GeSi5N8 (Pm), neutral Si vacancy (site 3 of 5), 28-atom cell, from the pure elements by DFT (PBEsol) => formation energy 11.8 eV
ordered Ni<sub>2</sub>Ge<sub>0.5</sub>Si<sub>0.5</sub> (Pmn2<sub>1</sub>, #31), (100) face, 5.6 Å thick film by PET-MAD-S 1.6 (machine-learned potential) => surface energy γ 2.0 J m⁻²
ordered Ga<sub>0.5</sub>Al<sub>0.5</sub>Sb<sub>0.75</sub>P<sub>0.25</sub> (P3m1, #156) by DFT (PBEsol) (remark: doubtful: the cell and its end members may not have kept one structure) => GaAlP<sub>2</sub>–GaAlSb<sub>2</sub> mixing energy (P3m1 endmembers as reference) 44.61 meV/atom
Fe5Ni (R-3m), (11-20) surface, 7.8 Å film by DFT (PBE) => WF 4.1 eV
B1 CsI, (001) face, 3.8 Å thick film by DFT-LDA => computed band gap 4.5 eV [observed: bulk CsI (phase not stated): band gap 6.2 eV (Tl-activated, approximate)]
In<sub>2</sub>GaPAs<sub>2</sub> (I-4m2, #119) by DFT (PBE) => volume 27 Å³/atom
TaNb3C4 (C2/m), H substituting for C (next to 4 Nb and 2 Ta), 6.25% H by DFT (PBEsol) => unit-cell edge length a 10.42 Å, cell parameter along the b axis 3.141 Å, cell parameter along the c axis 5.444 Å, average bond length at the dopant site (6 nearest neighbors) 2.295 Å, change in cell volume per atom -0.284 %
CaTaO<sub>3</sub> (Pm-3m, #221) by DFT (PBE) => density of electronic states g(E) within roughly 0.4 eV on either side of the Fermi level 0.256 states/eV per atom
MgSnZn<sub>8</sub>O<sub>10</sub> (P-4, #81) by SevenNet-l3i5 (machine-learned potential) => arithmetic mean of the Voigt and Reuss shear moduli 26.24 GPa, isotropic Young's modulus in the Voigt–Reuss–Hill (VRH) scheme 73.21 GPa, maximum phonon frequency at Γ (simulation cell) 497.1 cm^-1, MgZn<sub>4</sub>O<sub>5</sub>–SnZn<sub>4</sub>O<sub>5</sub> mixing energy (I-4 endmembers as reference) 3.445 meV/atom
ordered InAs<sub>0.5</sub>Sb<sub>0.5</sub> (P-4m2, #115), tin incorporated on the indium sublattice (next to 4 As), doped with 12.5% tin by DFT (PBE) => computed E<sub>LUMO</sub> − E<sub>HOMO</sub> 0.000 eV
YAl2N3 (Cmc21), Zn substituting for Al, 25% Zn by DFT (PBEsol) => net spin magnetic moment per cell 0.934 μB, max. atomic spin moment m<sub>s</sub> 0.174 μB
SiO<sub>2</sub> (I-4, #82), (110) face, 18.8 Å thick film by r2SCAN meta-GGA => EA 4.1 eV [observed: SiO2 (amorphous): electron affinity 0.9 eV (298 K)]
Sn<sub>3</sub>PbGe<sub>4</sub>Si<sub>4</sub> (Cm, #8) by DFT (PBEsol) => volume 26 Å³/atom
ordered MgSn<sub>0.5</sub>Si<sub>0.5</sub>O<sub>3</sub> (R3, #146), iron incorporated on the silicon sublattice, 1/4 substitution by DFT (PBEsol) => net spin magnetic moment per cell 2 μB, max. atomic spin moment m<sub>s</sub> 1.726 μB
TiV<sub>3</sub>O<sub>8</sub> (P2/m, #10) by DFT (PBE) => net magnetic moment μ 0.2 μB per atom
TaNbCN (P3m1, #156), oxygen incorporated on the carbon sublattice (next to 6 Ta), 1/8 substitution by MACE-MPA-0 (machine-learned potential) => substitution energy -1.9 eV
FeCo<sub>3</sub> (P2/m, #10) by DFT-LDA => net magnetic moment μ 1.9 μB per atom
MgZnGeO4 (Imma) by DFT (PBE) => D<sub>calc</sub> 5.072 g/cm³, ⟨d<sub>NN</sub>⟩ 1.892 Å, unit-cell edge length a 5.908 Å, cell parameter along the b axis 5.974 Å, cell parameter along the c axis 8.397 Å, average nearest-neighbor distance around Ge (CN = 4) 1.807 Å
In<sub>2</sub>GaPSb<sub>2</sub> (Imm2, #44), (010) face, 20.0 Å thick film by DFT (PBEsol) (remark: doubtful: it includes the strain energy of another functional's geometry) => surface energy γ 0.5 J m⁻²
Ti<sub>2</sub>N<sub>2</sub>S (Cmc2<sub>1</sub>, #36) by SevenNet-0 (machine-learned potential) => Θ<sub>D</sub> (elastic) 282.7 K
MgTa<sub>2</sub>O<sub>6</sub> (P4<sub>2</sub>/mnm, #136), (001) face, 18.4 Å thick film by PBE0@PBE => EA 3.8 eV
3R-WS<sub>2</sub> (R3m, #160) by HSE06 hybrid DFT => computed max. energy gap near E<sub>F</sub> 1.450 eV, computed E<sub>LUMO</sub> − E<sub>HOMO</sub> 1.450 eV [observed: optical gap 2.07 eV (3R)]
TiPtSi (Pnma) by optB88-vdW (remark: doubtful: it includes the strain energy of another functional's geometry) => formation energy from the elements -0.9 eV per atom
ordered Hf<sub>0.5</sub>Ti<sub>0.5</sub>Si (P2<sub>1</sub>/m, #11), (010) face, 3.7 Å thick film by DFT (PBEsol) => WF 4.2 eV